Computed values

Cleavage on the (211) plane of Si (space group Fd-3m) (a cut that shares one atomic plane's atoms between the two sides) was studied in r2SCAN (remark: this cut was chosen for its relaxed work, and a flat one may break fewer bonds; on a k-mesh that may miss the band edges), where its calculated band gap at a rigid opening of 0.15 Å equals 0.81 eV, its calculated band gap at a rigid opening of 0.3 Å equals 0.74 eV, its calculated band gap at a rigid opening of 0.45 Å equals 0.66 eV, its calculated band gap at a rigid opening of 0.6 Å equals 0.56 eV, its calculated band gap at a rigid opening of 0.69 Å equals 0.48 eV and its calculated band gap at a rigid opening of 0.8 Å equals 0.39 eV.